crystal & symmetry & functional & remark & formation energy [eV/atom] \\
\hline
CaY$_2$P & R-3m & RPA@r2SCAN & - & -0.83 \\
LuAlB$_2$O$_6$ & R-3 & PBEsol+D3 & doubtful: it includes the strain energy of another functional's geometry & -3.00 \\
LiCaCO$_3$F & P-6m2 & HSE06 & - & -2.40 \\
Rb$_4$H$_3$Cl & Pm-3m & PBEsol & - & -0.62 \\
AgLaPt & P4/nmm & PBEsol & - & -0.75 \\
CaScAs & P4/nmm & PBEsol & - & -0.97 \\
NaC$_2$Se$_2$ & C2/m & PBEsol & - & 0.15 \\
LiRbKSb & F-43m & HSE06 & - & -0.20 \\
ZrCo$_2$P$_2$ & P-3m1 & LAK & doubtful: it includes the strain energy of another functional's geometry & -0.73 \\
TiFe2Ga & Fm-3m & PBEsol & - & -0.43 \\
Sc$_3$GaO & P6$_3$/mmc & HSE06 & - & -1.53 \\
BaAu3Ga2 & P6/mmm & HSE06 & - & -0.48 \\